Calculated properties

We ran r2SCAN meta-GGA on HfNbCGe (P-3m1) (on the lattice of HfNbCSn) and found that its average nearest-neighbor distance is 2.432 Å and its mean Ge-site bond distance (CN = 12) is 3.136 Å.

When CeAg₃As₂ (P3̄m1) (on the lattice of CeAg3Sb2) is calculated with DFT (PBEsol), the average nearest-neighbor distance is 2.854 Å and the mean As-site bond distance (CN = 10) is 3.073 Å.

We ran r2SCAN meta-GGA on ScIr2Cd (Fm-3m) (on the lattice of ScIr2In) and found that its average nearest-neighbor distance is 2.783 Å and its mean Cd-site bond distance (CN = 8) is 2.783 Å.

We ran DFT (PBEsol) on In2NbVO8 (P2) (on the lattice of In2TaNbO8) and found that its average nearest-neighbor distance is 1.911 Å and its mean V-site bond distance (CN = 6) is 1.925 Å.

We ran HSE06 hybrid DFT on AgZnGaSe₃ (Cm) (+1.5% uniaxial strain along [010], other dimensions held) and found that its average nearest-neighbor distance is 2.459 Å, its min. Se–1NN distance is 2.369 Å and its maximum first-shell Se–neighbour separation r_max is 2.677 Å.

We ran r2SCAN meta-GGA on Ti₄TaSi₅ (P4/mmm) (on the lattice of Ti4TaAl5) and found that its average nearest-neighbor distance is 2.813 Å and its mean Si-site bond distance (CN = 12) is 2.839 Å.

We ran r2SCAN meta-GGA on NbVReMoB4 (Amm2) (+1% biaxial strain in the (100) plane, other dimensions held) and found that its average nearest-neighbor distance is 2.062 Å, its min. Re–1NN distance is 2.289 Å and its maximum first-shell Re–neighbour separation r_max is 2.463 Å.

When Ag₃AuCd₂O₈ (P1̄) (-3.6% biaxial strain in the (010) plane, other dimensions held) is calculated with r2SCAN meta-GGA, the average nearest-neighbor distance is 2.028 Å, the min. Ag–1NN distance is 1.974 Å and the maximum first-shell Ag–neighbour separation r_max is 1.988 Å.

When V₂Cu (Fmmm) (+2.4% biaxial strain in the (001) plane, other dimensions held) is calculated with r2SCAN meta-GGA, the average nearest-neighbor distance is 2.550 Å, the min. V–1NN distance is 2.550 Å and the maximum first-shell V–neighbour separation r_max is 3.246 Å.

We ran r2SCAN meta-GGA on Mo₄CoRh (F4̄3m) (on the lattice of Cr4CoRh) and found that its average nearest-neighbor distance is 2.442 Å and its mean Mo-site bond distance (CN = 6) is 2.314 Å.

We ran r2SCAN meta-GGA on alpha-SrAl₂O₄ (-1.5% biaxial strain in the (100) plane, other dimensions held) and found that its average nearest-neighbor distance is 1.852 Å, its min. O–1NN distance is 1.735 Å and its maximum first-shell O–neighbour separation r_max is 1.766 Å.

We ran r2SCAN meta-GGA on Y₄Co₂Sn₅ (C2/m) (+1% biaxial strain in the (010) plane, other dimensions held) and found that its average nearest-neighbor distance is 2.764 Å, its min. Y–1NN distance is 3.048 Å and its maximum first-shell Y–neighbour separation r_max is 3.976 Å.

When TaRuW2Mo2 (I4/mmm) (on the lattice of TaTiW2Mo2) is calculated with r2SCAN meta-GGA, the average nearest-neighbor distance is 2.743 Å and the mean Ru-site bond distance (CN = 8) is 2.740 Å.

When CsInVCl6 (P312) (spins up-up-down-down) is calculated with DFT (PBEsol), the average nearest-neighbor distance is 2.552 Å.

When ZrIr₂SiGe (I4mm) (-4.5% uniaxial strain along [001], other dimensions held) is calculated with r2SCAN meta-GGA, the average nearest-neighbor distance is 2.442 Å, the min. Ir–1NN distance is 2.338 Å and the maximum first-shell Ir–neighbour separation r_max is 2.412 Å.

When ZrTa2C3 (I4/mmm) (+2.4% uniaxial strain along [100], other dimensions held) is calculated with r2SCAN meta-GGA, the average nearest-neighbor distance is 2.241 Å, the min. Ta–1NN distance is 2.219 Å and the maximum first-shell Ta–neighbour separation r_max is 2.300 Å.

When RbBe₄As₃ (P4/mmm) (on the lattice of CsBe4As3) is calculated with HSE06 hybrid DFT, the average nearest-neighbor distance is 2.453 Å and the mean Rb-site bond distance (CN = 20) is 3.895 Å.

When LaIrAg (Imma) (on the lattice of LaIrCu) is calculated with r2SCAN meta-GGA, the average nearest-neighbor distance is 2.756 Å and the mean Ag-site bond distance (CN = 6) is 2.640 Å.

We ran DFT (PBEsol) on epsilon-Fe₃N (spins up-down-up-down) and found that its average nearest-neighbor distance is 1.877 Å.

We ran r2SCAN meta-GGA on ZrCo₆P₄ (P6̄m2) (+2.4% biaxial strain in the (10-10) plane, other dimensions held) and found that its average nearest-neighbor distance is 2.255 Å, its min. P–1NN distance is 2.170 Å and its maximum first-shell P–neighbour separation r_max is 2.379 Å.

We ran r2SCAN meta-GGA on SrCu3Ge4O12 (Im-3) (+2% biaxial strain in the (001) plane, other dimensions held) and found that its average nearest-neighbor distance is 1.979 Å, its min. Sr–1NN distance is 2.609 Å and its maximum first-shell Sr–neighbour separation r_max is 2.637 Å.

We ran r2SCAN meta-GGA on Sn₇S₂SeTe₄ (R3m) (on the lattice of Ge7S2SeTe4) and found that its average nearest-neighbor distance is 2.908 Å.

When PdSn₃ (Cmce) (+1% biaxial strain in the (001) plane, other dimensions held) is calculated with r2SCAN meta-GGA, the average nearest-neighbor distance is 2.827 Å, the min. Pd–1NN distance is 2.814 Å and the maximum first-shell Pd–neighbour separation r_max is 2.965 Å.

When O3-NaScO₂ (+6.75% shear strain between [0001] and [1-100]) is calculated with r2SCAN meta-GGA, the average nearest-neighbor distance is 2.162 Å, the min. Sc–1NN distance is 2.116 Å and the maximum first-shell Sc–neighbour separation r_max is 2.145 Å.

We ran r2SCAN meta-GGA on Hf2V7C6 (P1) (on the lattice of Hf2Nb7C6) and found that its average nearest-neighbor distance is 2.073 Å and its average first-shell bond length around the V site is 2.153 Å.

We ran r2SCAN meta-GGA on Ni₃Si₄ (C2/m) (+2.4% biaxial strain in the (010) plane, other dimensions held) and found that its average nearest-neighbor distance is 2.341 Å, its min. Ni–1NN distance is 2.317 Å and its maximum first-shell Ni–neighbour separation r_max is 2.539 Å.

We ran r2SCAN+D3(BJ) on Au₂ClF₃ (C2) (+5.4% shear strain between [001] and [010]) and found that its average nearest-neighbor distance is 2.096 Å, its min. F–1NN distance is 1.999 Å and its maximum first-shell F–neighbour separation r_max is 2.232 Å.

When La₄NiO₈ (Cmmm) (+1% uniaxial strain along [001], other dimensions held) is calculated with r2SCAN meta-GGA, the average nearest-neighbor distance is 2.093 Å, the min. Ni–1NN distance is 1.830 Å and the maximum first-shell Ni–neighbour separation r_max is 2.002 Å.

We ran r2SCAN+D3(BJ) on Ag₂TiCl₆ (R3̄) (on the lattice of Ag2ZrCl6) and found that its average nearest-neighbor distance is 2.413 Å and its mean Ti-site bond distance (CN = 6) is 2.361 Å.

When Rh₂Co (C2/m) (+1.5% uniaxial strain along [010], other dimensions held) is calculated with DFT (PBEsol), the average nearest-neighbor distance is 2.561 Å, the min. Rh–1NN distance is 2.550 Å and the maximum first-shell Rh–neighbour separation r_max is 2.704 Å.

When Mg₂HfZrCo₂Ga₂ (P4̄m2) (on the lattice of Mg2HfZrRh2Ga2) is calculated with r2SCAN meta-GGA, the average nearest-neighbor distance is 2.796 Å and the mean Co-site bond distance (CN = 14) is 2.994 Å.

When Ta5Si2C7 (R3m) (on the lattice of Ge5Si2C7) is calculated with r2SCAN+rVV10, the average nearest-neighbor distance is 1.889 Å and the average first-shell bond length around the Ta site is 2.718 Å.